Computed values

Compound & Case & Method & Remark & Result \\
\hline
a-SiO₂ (4.1 F/nm²) & C atom (bonded to H, 2 C and Hf; one of 5 alike) of intact adsorbed HfCp(NMe2)3, surface coverage 0.69 nm⁻² & r²SCAN on r²SCAN+rVV10 geometries & one small patch, and a learned potential made the glass; the surface is metastable, as it has a lower form & ground-state Bader charge of C -0.21 e; final-state Bader charge of C, including the core-hole charge -1.31 e; increase in the adsorbate's Bader electron population with the core hole (an overestimate of the charge transfer) 0.07; initial-state ΔBE(C 1s) range across like atoms (max − min) 0.17 eV \\
HfO₂(-111) (monoclinic, hydroxylated, 2.3 terminal OH nm⁻² + 2.3 bridging OH nm⁻²) & C atom (bonded to H, 2 C and Hf; one of 10 alike) of intact adsorbed HfCp2Cl2, surface coverage 0.76 nm⁻² & r²SCAN on r²SCAN+rVV10 geometries & - & ground-state Bader charge of C -0.22 e; final-state Bader charge of C, including the core-hole charge -1.30 e; increase in the adsorbate's Bader electron population with the core hole (an overestimate of the charge transfer) 0.12; initial-state ΔBE(C 1s) range across like atoms (max − min) 0.19 eV \\
bare Ta(110) & C atom (in C5MoO5; bonded to O and Mo; one of 2 alike) of the adsorbed product of the step Mo(CO)6 → Mo(CO)5* + CO*, coverage 0.81 per nm² & r²SCAN on r²SCAN+rVV10 geometries & the product may have lower forms & ground-state Bader charge of C 0.89 e; final-state Bader charge of C, including the core-hole charge 0.26 e; increase in the adsorbate's Bader electron population with the core hole (an overestimate of the charge transfer) 0.93; initial-state ΔBE(C 1s) range across like atoms (max − min) 0.14 eV \\
pristine Co(0001) & C atom (bonded to N and 2 C, and to Co of the surface) of intact adsorbed benzotriazole, surface coverage 1.19 nm⁻² & r²SCAN on r²SCAN+rVV10 geometries & - & ground-state Bader charge of C 0.26 e; final-state Bader charge of C, including the core-hole charge -0.88 e; increase in the adsorbate's Bader electron population with the core hole (an overestimate of the charge transfer) 0.89 \\
pristine Rh(111) & C atom (bonded to H and 2 C, and to Rh of the surface; one of 4 alike) of intact adsorbed CpH, surface coverage 1.01 nm⁻² & r²SCAN on r²SCAN+rVV10 geometries & - & ground-state Bader charge of C -0.10 e; final-state Bader charge of C, including the core-hole charge -1.12 e; increase in the adsorbate's Bader electron population with the core hole (an overestimate of the charge transfer) 0.87; initial-state ΔBE(C 1s) range across like atoms (max − min) 0.60 eV \\
hydroxyl-covered monoclinic ZrO₂(001) with a bridging OH density of 7.5 × 10¹⁴ cm⁻² & C atom (in C6H16HfN2; bonded to 3 H and C; C-C 1.52 Å) of the adsorbed product of the step O-H* + O-Hf(NEtMe)3* → (O)2Hf(NEtMe)2* + HNEtMe (earlier: Hf(NEtMe)4 binds at O-H and loses NEtMe as HNEtMe), surface coverage 0.93 nm⁻² & r²SCAN on r²SCAN+rVV10 geometries & the product may have lower forms & ground-state Bader charge of C -0.04 e; final-state Bader charge of C, including the core-hole charge -1.12 e; increase in the adsorbate's Bader electron population with the core hole (an overestimate of the charge transfer) 0.13 \\
β-Si₃N₄ (0001) surface without adsorbates & C atom (bonded to 2 C and Co) of intact adsorbed dicobalt hexacarbonyl tert-butylacetylene, surface coverage 0.67 nm⁻² & r²SCAN on r²SCAN+rVV10 geometries & the surface is metastable, as it has a lower form; partly dissociated, with a bond stretched by over 18%; at best metastable, as a reacted form is lower; a bond of the surface opens & ground-state Bader charge of C -0.27 e; final-state Bader charge of C, including the core-hole charge -1.08 e; increase in the adsorbate's Bader electron population with the core hole (an overestimate of the charge transfer) 0.43 \\
clean AlN(10-10) slab & C atom (bonded to 2 F and C) of intact adsorbed hexafluorobutadiene, surface coverage 1.08 nm⁻² & r²SCAN on r²SCAN+rVV10 geometries & at best metastable, as a reacted form is lower; less sure, as electrons probably drifted into a level that the hole pulls down & final-state Bader charge of C, including the core-hole charge 0.30 e; increase in the adsorbate's Bader electron population with the core hole (an overestimate of the charge transfer) 0.31 \\